Simulation summary

- F/a-Al2O3 at 7.2 F atoms nm⁻², F atom (bonded to Al of the surface) of reacted CF2 (split into CF (on Al and O) and F (on Al)), surface coverage 0.90 nm⁻²: r2SCAN+rVV10 (remark: one small patch, and a learned potential made the glass; the surface is metastable, as it has a lower form; other products may be lower) fluorine–aluminum bond distance to the surface 1.66 Å, Δz above the uppermost heavy atom of the adsorbate-free surface 0.4 Å